Computed values

RuCoSmCaSi₂ in P4/nmm was studied in DFT-r2SCAN (remark: 4f moments left out), where its magnetic moment equals 0.2 μB per atom.
Fe₂MnTi₃N in F4̄3m was studied in DFT-r2SCAN, where its magnetic moment equals 0.7 μB per atom.